Computed values

1. GaAl₂N₃ [Cm], +0.75% biaxial strain parallel to (010): PBEsol hole effective mass (harmonic mean over directions) 0.661 mₑ, strain energy 1.435 meV atom⁻¹, ⟨σ∥⟩ (tension positive) 2.970 GPa
2. Cd₃ZnSeTe₃ [R3m]: HSE06 calculated VBM–CBM gap 1.23 eV
3. Cd3ZnSe4 [P21], +1.5% uniaxial strain along [001]: Stillinger-Weber (force field) strain energy 1.477 meV atom⁻¹, stress along the uniaxial loading direction (positive for tension) 1.213 GPa
4. CrFeCo₄Ge₂ [R3̄m]: PBE (remark: doubtful) mean density of states in a window of roughly ±0.2 eV centred on EF 0.362 states/eV per atom, spin polarization near the Fermi level 68.50 %